Calculated properties

* ordered GaP<sub>0.5</sub>As<sub>0.5</sub>, (010)-oriented film, t<sub>film</sub> ≈ 14 Å, surface ∥ parent {11-20}_hex: HISS conduction band minimum below the vacuum level 4.18 eV
* monoclinic ordered In<sub>0.5</sub>Al<sub>0.5</sub>Cl<sub>3</sub> [C2], two-dimensional (2D) nanosheet, 2-layer stack: r²SCAN+rVV10 conduction band minimum below the vacuum level 3.75 eV
* tetragonal ordered Sr<sub>0.5</sub>Ca<sub>0.5</sub>O [P4/mmm], (110) face, slab thickness = 22.3 Å: r²SCAN+D3(BJ)-ATM conduction band minimum below the vacuum level 0.74 eV
* trigonal Sn<sub>3</sub>Sb<sub>2</sub>Se<sub>6</sub> [P-31m], (10-11) face, slab thickness = 9.3 Å: HSE12s (remark: doubtful: this k-mesh is coarse for a metal) conduction band minimum below the vacuum level 3.71 eV